First-principles data

[DD-RSH-CAM] Mg3CdTe4 in P-43m, Li on Cd's site, an ordered alloy: distance from the Li atom to its nearest neighbour, Te (charge +1) = 2.61 Å, displacement of the Li atom from the lattice site (charge +1) = 0.52 Å